First-principles data

[PW6B95-D3(BJ)//ωB97X-D3(BJ)] post-reaction adduct of the vapor-phase protonolysis Sn(N(CH₃)₂)4 + N₂H₄ → Sn(N(CH₃)₂)3(NH₂NH) + HN(CH₃)₂, singlet state (remark: not checked against measurements): relative enthalpy ΔH at 298 K (isolated reactants taken as zero) = -39.5 kJ/mol
[LAK on r²SCAN geometries] cubic BN (F-43m) with S on 1.56% of the N sites (1.3×10²¹ cm⁻³), periodic array of neutral dopants, at the undoped r2SCAN lattice, no spin-orbit coupling (remark: not checked against measurements): Fermi energy EF above the conduction-band minimum (CBM) = 0.442 eV
[optB88-vdW on rev-vdW-DF2 geometries] clean RuAl(110) surface, ordered monolayer of the phosphonic acid C8H19O3P (R-PO(OH)2 → RPO3H* + ½ H2, R = octyl), 2-molecule cell, 3.19 molecules/nm² (remark: this kind of calculation missed its lab check; r2SCAN+rVV10's magnetism here may be an artefact; such changes were mostly too negative; noisy by about 0.05 eV): work function shift ΔΦ on coating = -1.36 eV
[rev-vdW-DF2] the reaction H2O* → OH* + H* on Mo(110) precovered with 4.5 N(CH3)2 per nm², 1.12 nm² cell (remark: this method missed its lab check on clean surfaces' barriers; the layer rearranges into a higher form than its reference, and a lower one may exist; it binds differently on the clean surface): change in apparent activation energy relative to the clean surface, both measured from the gas phase = 0.44 eV
[harmonic transition-state theory on optB88-vdW//rev-vdW-DF2] reaction Sc(N(CH3)2)3* → Sc(N(CH3)2)2* + N(CH3)2* on Al/Sc-terminated Al3Sc(111) precovered with 10.3 H per nm², surface cell area 2.03 nm² (remark: the same calculation in rev-vdW-DF2 missed its lab check on clean surfaces' barriers; the surface itself rearranges; may be too fast, as any rise to the separated fragments isn't counted): log10 k_fwd (s⁻¹) at 200 °C = 0.9, log10 k_fwd (s⁻¹) at 300 °C = 2.9, log10 k_fwd (s⁻¹) at 400 °C = 4.3
[transition-state theory on PBEsol with r²SCAN+rVV10's prefactor] Ti/Os(0001) (single adatom) (remark: the same calculation in r2SCAN+rVV10 missed its lab check on barriers): hopping rate per path in the easiest direction at 25 °C = 290000 s⁻¹, hopping rate per path in the easiest direction at 100 °C = 7.7e+06 s⁻¹, hopping rate per path in the easiest direction at 250 °C = 3.3e+08 s⁻¹, hopping rate per path in the easiest direction at 400 °C = 2.6e+09 s⁻¹
[DFT-HSE06] monoclinic ZrO₂ [P2₁/c], Au-on-Zr substitution, charge -2, spin 1/2, about C1 symmetry, nucleus: Zr with 7 O at 2.07 to 2.30 Å, 3.05 Å from the atom with the most spin: spin-up minus spin-down electron count in the atom's Voronoi cell = -0.001 electrons, s-projected spin magnetization within the atom's PAW sphere = -0.001 electrons, d-orbital spin population in the atom's PAW sphere = -0.001 electrons
[DFT-r2SCAN] amorphous In-Zn mixed oxide with a molar In-to-Zn ratio of 5:1, O atom (bonded to 4 In; 2.39 Å from the defect) at an O vacancy with one H 2.3 Å away (charge -1; as H on metal; the missing O was bonded to 1 In and 2 Zn; the metals nearest to the vacant site are Zn at 1.5 Å, Zn at 1.6 Å, In at 1.8 Å, In at 3.0 Å and In at 3.7 Å) (remark: such values missed their lab check; a learned potential made the glass; it may ionize in a larger cell; metals trap two of the electrons, and in HSE06 such forms are almost never as stable as charge +1): oxygen-17 quadrupolar coupling C_Q = 2.93 MHz, quadrupolar asymmetry parameter ηQ = 0.25